DFT results

crystal & space group & theory & result \\
\hline
Sn6In4Zn2Ba7Br2 & R-3m, rhombohedral & r2SCAN+rVV10, for its lowest face & γs 0.14 J/m2; electron work function 4.00 eV \\
Sn2Ti5B8 & P-3m1, trigonal & r2SCAN, for its lowest face & γs 0.40 J/m2; electron work function 4.80 eV \\
Ta7Se2S & Cm, monoclinic & r2SCAN+rVV10, for its lowest face & γs 0.30 J/m2; electron work function 4.09 eV \\
SnB3O6 & Pa-3, cubic & r2SCAN, for its lowest face & γs 0.30 J/m2; ionization potential of the surface 8.08 eV \\
Nd6La13O28 & P-3m1, trigonal & r2SCAN, for its lowest face & γs 0.34 J/m2; electron work function 2.87 eV \\
Mg2Sc2Tb3SrGe4H3 & P4/nmm, tetragonal & r2SCAN, for its lowest face & γs 0.33 J/m2; electron work function 1.79 eV \\
Bi2Ge3Te6 & R-3m, rhombohedral & r2SCAN+rVV10, for its lowest face & γs 0.16 J/m2; ionization potential of the surface 5.05 eV \\
La5Si4 & P4_12_12, tetragonal & r2SCAN, for its lowest face & γs 0.91 J/m2; electron work function 2.72 eV \\
zirconium(IV) nitride & C2/m, monoclinic & r2SCAN, for its lowest face & γs 1.10 J/m2; ionization potential of the surface 5.44 eV \\
Sn2Hf3C2 & P-3m1, trigonal & PBEsol, for its lowest face & γs 0.78 J/m2; electron work function 5.01 eV \\
In2Nb3HS6 & P-3c1 & r2SCAN+rVV10, for its lowest face & γs 0.21 J/m2; electron work function 3.59 eV \\
NaRbSi4O9 & R3, rhombohedral & r2SCAN, for its lowest face & γs 0.34 J/m2 \\
Zn5K2Te6 & P-4m2, tetragonal & r2SCAN+rVV10, for its lowest face & γs 0.22 J/m2; ionization potential of the surface 2.22 eV \\
Ti8C7 & P4_332, cubic & r2SCAN, for its lowest face & γs 1.96 J/m2; electron work function 4.03 eV \\
Ir3Ge7 & Im-3m, cubic & PBEsol, for its lowest face & γs 1.09 J/m2; electron work function 4.48 eV \\
Ba2Sc4Os2SnGe & P4/nmm & r2SCAN, for its lowest face & γs 0.24 J/m2; electron work function 1.65 eV \\
Zn4Ir8NaK3Ge8 & P4mm, tetragonal & r2SCAN, for its lowest face & γs 0.09 J/m2; electron work function 2.00 eV \\
CsLiScIn3 & P4/nmm & r2SCAN+rVV10, for its lowest face & γs 0.12 J/m2; electron work function 2.22 eV \\
Cd5S5H2BrCl & Pmn2_1, orthorhombic & r2SCAN+D3, for its lowest face & γs 0.13 J/m2; ionization potential of the surface 7.75 eV \\
beta-ZrSi & Cmcm & r2SCAN, for its lowest face & γs 1.60 J/m2; electron work function 4.12 eV \\
cerium nitride & Fm-3m, cubic & r2SCAN, for its lowest face & γs 0.90 J/m2; electron work function 1.47 eV \\
LiNa4F5 & I4/m, tetragonal & r2SCAN+rVV10, for its lowest face & γs 0.43 J/m2; ionization potential of the surface 7.25 eV \\
strontium nickelate & Pnma, orthorhombic & r2SCAN+U, for its lowest face & γs 0.73 J/m2; ionization potential of the surface 4.73 eV \\
SnInNb2Ti2B6 & P3m1, trigonal & r2SCAN, for its lowest face & γs 0.62 J/m2; electron work function 4.50 eV \\